Calculations on monoclinic Ag₂SiS₃ (Cc, no. 9) with DFT-r2SCAN (remark: signs depend on the cell's orientation) yield a second harmonic generation (SHG) coefficient d12 of 12.7 pm/V, a second harmonic generation (SHG) coefficient d32 of -11.3 pm/V, a second harmonic generation (SHG) coefficient d11 of -10.7 pm/V, a second harmonic generation (SHG) coefficient d33 of -5.07 pm/V, a second harmonic generation (SHG) coefficient d13 of 4.46 pm/V and a second harmonic generation (SHG) coefficient d31 of -4.41 pm/V.

With r2SCAN+rVV10, we obtain for Ag2ZnSnTe2S2 (Fmm2) (at 300 K) a phonon thermal conductivity along the a axis of 1.5 W/m-K, a lattice thermal conductivity κl in the b direction of 1.2 W/m-K and a κph ∥ c of 0.63 W/m-K.

Calculations on tetragonal AgCuHgGeSe₄ (I4̄, no. 82) (T = 300 K) with r2SCAN+rVV10 yield a κph of 0.61 W/m-K, an isotopically pure lattice thermal conductivity of 0.62 W/m-K, a lattice thermal conductivity at a grain size of 100 nm of 0.52 W/m-K, a phonon thermal diffusivity of 0.37 mm²/s, a constant-volume volumetric heat capacity ρc_v of 1.63 MJ/(m³ K) and a Cv-weighted anharmonic phonon linewidth as % of frequency of 6.0.

Calculations on hexagonal ErNiIn (P6̄2m, no. 189) with DFT-r2SCAN yield a ħω_max of 27 meV.

Calculations on orthorhombic NdYbS₃ (Cmcm, no. 63) (T = 600 K) with DFT-r2SCAN yield a frequency at which the normalised accumulated lattice thermal conductivity reaches 50% of 49 cm⁻¹ and a frequency at which the normalised accumulated lattice thermal conductivity reaches 90% of 130 cm⁻¹.

Calculations on LaC2IO6 (C2/c) with DFT-r2SCAN yield an average on-site harmonic force constant for lanthanum of 174 N/m, an average on-site harmonic force constant for carbon of 870 N/m, an average on-site harmonic force constant for iodine of 118 N/m and an average on-site harmonic force constant for oxygen of 385 N/m.

Calculations on orthorhombic LuCuS₂ (Pnma, no. 62) (T = 300 K) with DFT-r2SCAN yield a cubic anharmonicity of the forces at classical thermal amplitudes as a percentage of the harmonic term of 22, a percent 4-phonon contribution to τ⁻¹ of heat-carrying phonons of 19 and a percentage of κ_lat carried by phonon coherences of 9.

With r2SCAN+U and HSE06, we obtain for monoclinic VP₂O₇ (P2₁, no. 4) (remark: signs depend on the cell's orientation) a piezoelectric modulus d34 of -5.1 pC/N and a piezoelectric modulus d36 of -2.3 pC/N.